Calculated properties

sX-LDA gives a neutral native I interstitial in AcHgIO₆ (P312) (27-site supercell) a computed gap between the highest occupied and lowest unoccupied levels of 1.050 eV, a total spin magnetic moment of the cell of 1 μ_B and a largest atomic spin magnetic moment of 0.575 μ_B.
DFT (r2SCAN) gives a CSi₄(112̄0) slab (R3̄m) (3.5 Å thin film) a surface formation energy of 0.8 J m-2.
DFT (r2SCAN) predicts that a neutral Co-site vacancy in AlBe₄Co (F4̄3m) (48-site supercell) has a total spin magnetic moment of the cell of 0.984 μ_B and a largest atomic spin magnetic moment of 0.173 μ_B.
MACE-MPA-0 (machine-learned potential) predicts that an Au₅CuSn₆(112̄0) slab (P3̄1m) (3.7 Å thin film) has a surface formation energy of 0.4 J m-2.
DFT (r2SCAN) predicts that LuMgNO (P4/mmm) has an isotropic shear modulus μ (Hill approximation) of 134.2 GPa, a Young's modulus E in the Hill approximation of 319.1 GPa, an elastic stiffness coefficient c11 of 336.8 GPa, an elastic stiffness coefficient c12 of 60.52 GPa, an elastic stiffness coefficient c13 of 92.69 GPa and an elastic stiffness coefficient c33 of 378.1 GPa.
rVV10 predicts that a Te substitutional on Br in Br₂Se₂Zr (C2/m) (site fraction 1/12) has a total spin magnetic moment of the cell of 1 μ_B and a largest atomic spin magnetic moment of 0.418 μ_B.
DFT (PBEsol) predicts that Sc substituting for Ba (6-fold site) in Ba3P2O8 (R-3m) (16.7% Sc) (remark: doubtful: the cells may differ in a second way, such as a distortion that only some of them made, so their differences needn't come from the stated change) has a largest atomic spin magnetic moment of 0.582 μ_B.
SCAN gives Si substituting for Pb in beta-PbO2 (P42/mnm) (1 in 8) (remark: doubtful: it includes the strain energy of another functional's geometry) a substitution energy of -4.1 eV.
DFT (LDA) gives the (100) surface of In2GaPSb2 (I-4m2) (10.9 Å film) an electron affinity of 4.4 eV.
DFT (LDA) gives a neutral Cr-site vacancy in CrMnNb₂ (P4/mmm) (32-site supercell) a N(E) within ~0.4 eV of EF of 0.836 states/eV per atom.
DFT (r2SCAN) gives a GaMg₃(111) slab (Pm3̄m) (12.5 Å thin film) a vacuum work function of 3.8 eV.
DFT (PBEsol) gives BaO₆Sc₂Sr₂ (I4/mmm) a wavenumber of the lowest-lying optical phonon at the Brillouin zone centre (negative if imaginary) of 58.87 cm⁻¹.
hybrid DFT (HSE06) predicts that a Zn substitutional on Ga in GaIn₂P₃ (P2₁) (site fraction 1/4) has a computed widest band gap in the vicinity of the Fermi level of 1.573 eV and a computed gap between the highest occupied and lowest unoccupied levels of 0.000 eV.
hybrid DFT (HSE06) predicts that Al₄Ge₂RhY₂ (I4/mmm) (remark: doubtful: it includes the strain energy of another functional's geometry) has a formation energy per atom of -0.9 eV atom⁻¹.
DFT (PBEsol) predicts that Au₃BaPt₂ (P6/mmm) has an isotropic shear modulus μ (Hill approximation) of 47.99 GPa, a Young's modulus E in the Hill approximation of 128.2 GPa, an elastic stiffness coefficient c11 of 165.9 GPa, an elastic stiffness coefficient c12 of 91.17 GPa, an elastic stiffness coefficient c13 of 109.6 GPa and an elastic stiffness coefficient c33 of 247.3 GPa.
DFT (r2SCAN) gives a Nb₃Pt₂V₃(101̄0) slab (R32) (6.1 Å thin film) a surface formation energy of 2.7 J m-2.